Computed values

Crystal & System & Functional & Remark & Closest bonding distance of adsorbate N to surface Zn [Å] & Largest Si-N bond length change, adsorbed minus free molecule [Å] & Largest Si-H bond length change, adsorbed minus free molecule [Å] \\
\hline
trisilylamine adsorbed on fluorinated wurtzite ZnO(10-10), with 11.9 F per nm² & coverage 0.75 per nm², intact & r²SCAN+rVV10 & the surface is metastable, as it has a lower form; a bond of the surface opens & 2.09 & 0.059 & -0.011 \\